First-principles data

Co7Ge4 [P-6m2], neutral Co interstitial, 33-atom cell by PBEsol (remark: doubtful) -> DOS within ~0.4 eV of EF 1.199 states/eV per atom, spin polarization P close to the Fermi level -10.00 %, total spin moment ms of the cell 3.715 μB, largest on-site spin moment 0.757 μB
ZrTiTe₄ [P2/m], Bi incorporated on the Zr sublattice (Bi_Zr), 1 in 4 by rVV10 -> DOS within ~0.4 eV of EF 0.399 states/eV per atom
tau-MnAl [P4/mmm] by mBEEF -> DOS within ~0.4 eV of EF 0.548 states/eV per atom, spin polarization P close to the Fermi level -44.11 %, largest on-site spin moment 2.823 μB [experimental value: MnAl (τ, P4/mmm): ordered moment 1.94 μB (for Mn)]
Fe3AuO [Cmcm], B substituting for O, 1 in 6 by r2SCAN+rVV10 -> DOS within ~0.4 eV of EF 0.491 states/eV per atom, spin polarization P close to the Fermi level -52.83 %, total spin moment ms of the cell 55.96 μB, largest on-site spin moment 3.260 μB
TaNbMoAl9 [Cm], neutral Al vacancy (next to 8 Al, 3 Mo and 1 Ta), 36-atom cell by r2SCAN+rVV10 -> DOS within ~0.4 eV of EF 0.195 states/eV per atom, total spin moment ms of the cell 0.000 μB, largest on-site spin moment 0.000 μB
Mn₅FeCo₆ [Cmmm] by r2SCAN+rVV10 -> DOS within ~0.4 eV of EF 0.728 states/eV per atom, spin polarization P close to the Fermi level 59.76 %, largest on-site spin moment 3.112 μB
Sn4Sb2TeSe [Fmm2], neutral Sb vacancy, 32-atom cell by PBEsol -> DOS within ~0.4 eV of EF 0.401 states/eV per atom
Y₆Zn₅Sn [Immm] by LDA -> DOS within ~0.4 eV of EF 0.789 states/eV per atom
Ca3CrN3 [Cmcm], neutral Ca vacancy (site 1 of 2), 28-atom cell by HSE06 -> DOS within ~0.4 eV of EF 0.003 states/eV per atom, total spin moment ms of the cell 2 μB
Ti₄Co₇Ge₆ [Im-3m], In incorporated on the Ge sublattice (In_Ge), 1 in 12 by HSEsol -> DOS within ~0.4 eV of EF 0.560 states/eV per atom
WMoSi4C6 [P3m1] by TM -> DOS within ~0.4 eV of EF 0.313 states/eV per atom
3R-TaSe₂ [R3m] by LDA -> DOS within ~0.4 eV of EF 0.669 states/eV per atom
Pd₂In₃ [P-3m1] by HSE06 (remark: doubtful) -> DOS within ~0.4 eV of EF 0.273 states/eV per atom
BaAlGe [P-6m2], neutral Ba vacancy, 24-atom cell by LDA -> DOS within ~0.4 eV of EF 0.478 states/eV per atom
Ti2InS [R3m], B substituting for S, 1 in 7 by PBEsol -> DOS within ~0.4 eV of EF 0.674 states/eV per atom
Ti₆ZnBi [Pm-3], neutral Zn-on-Bi antisite defect (Zn_Bi), 32-atom cell by PBEsol -> DOS within ~0.4 eV of EF 1.351 states/eV per atom